{"compound": "SnGeAs3P", "space_group": "P2", "system": "(001) surface", "method": "r2SCAN", "surface energy [J/m2]": 0.58}
{"compound": "C2H6B2F2", "space_group": "P-1", "system": "(111) surface", "method": "r²SCAN+D4", "surface energy [J/m2]": 0.09}
{"compound": "(111) Ba6CeO8 surface", "space_group": "Fm-3m", "method": "r2SCAN", "surface energy [J/m2]": 0.70}
{"compound": "RbBa2GeO4F", "space_group": "I4/mcm", "system": "(101) surface", "method": "r2SCAN", "remark": "may be polar", "surface energy [J/m2]": 0.76}
{"compound": "(110) AgAuMgSiTe4 surface", "space_group": "I-4", "method": "r²SCAN+rVV10", "surface energy [J/m2]": 0.44}
{"compound": "rock-salt ThN", "space_group": "Fm-3m", "system": "(100) surface", "method": "r2SCAN", "surface energy [J/m2]": 1.25}
{"compound": "(110) In3O6Sn surface", "space_group": "Ibca", "method": "r2SCAN", "surface energy [J/m2]": 0.66}
{"compound": "GdLu3O6", "space_group": "Ia-3", "system": "(110) surface", "method": "r2SCAN", "surface energy [J/m2]": 1.41}